| compound | symmetry | functional | result |
|---|---|---|---|
| Sc2Te2Se | Fddd | r²SCAN+rVV10 | ρ 5.08 g/cm³; formation energy with respect to competing phases 11 meV atom⁻¹; energy of cohesion 4.82 eV atom⁻¹ |
| Pd₆BiAs₂ | #189 | r2SCAN | ρ 11.03 g/cm³; formation energy with respect to competing phases 105 meV atom⁻¹; energy of cohesion 3.88 eV atom⁻¹; DOS at the Fermi level 0.66 per eV per atom |